Simulation summary

gaseous CClBrI2, name: bromochlorodiiodomethane; ωB97X-D3(BJ); I–C–I valence angle 109 °